DFT results

When the bound vacancy–fluorine pair in Os [P63/mmc, No. 194] (equilibrated vacancies, P_HF = P_H2 = 1 bar, provided no compound phase forms) is calculated with RPBE on rescaled r2SCAN geometries (remark: not checked against measurements), the log₁₀ solubility of F (F/host atomic ratio) at 100 °C is -84.4, the log₁₀ solubility of F (F/host atomic ratio) at 400 °C is -48.7 and the log₁₀ solubility of F (F/host atomic ratio) at 800 °C is -32.0.
When interstitial F in IrSi [Pnma, No. 62] (host Si forced off its site and replaced there by F, exposed to 1 bar F2 gas, compound formation suppressed) is calculated with PBEsol on rescaled r2SCAN geometries (remark: not checked against measurements), the log₁₀ solubility of F (F/host atomic ratio) at 100 °C is -14.5, the log₁₀ solubility of F (F/host atomic ratio) at 400 °C is -10.0 and the log₁₀ solubility of F (F/host atomic ratio) at 800 °C is -7.9.
When interstitial F in NbB2 [P6/mmm, No. 191] (P_F2 = 1 bar, solid solution only, compounds not considered) is calculated with RPBE on rescaled r2SCAN geometries (remark: not checked against measurements; the real crystal is probably full of vacancies, unlike this ideal one), the log₁₀ solubility of F (F/host atomic ratio) at 100 °C is -56.4, the log₁₀ solubility of F (F/host atomic ratio) at 400 °C is -33.3 and the log₁₀ solubility of F (F/host atomic ratio) at 800 °C is -22.5.
We ran r²SCAN on interstitial F in WC [P-6m2, No. 187] (P_F2 = 1 bar, solid solution only, compounds not considered) (remark: not checked against measurements) and found that its log₁₀ solubility of F (F/host atomic ratio) at 100 °C is -37.1, its log₁₀ solubility of F (F/host atomic ratio) at 400 °C is -22.9 and its log₁₀ solubility of F (F/host atomic ratio) at 800 °C is -16.3.
We ran RPBE on rescaled r2SCAN geometries on interstitial F in ZrC [Fm-3m, No. 225] (F on the C site with the host atom pushed off it, p(HF) = p(H2) = 1 bar, assuming no compound formation) (remark: not checked against measurements) and found that its log₁₀ solubility of F (F/host atomic ratio) at 100 °C is -34.0, its log₁₀ solubility of F (F/host atomic ratio) at 400 °C is -20.3 and its log₁₀ solubility of F (F/host atomic ratio) at 800 °C is -13.9.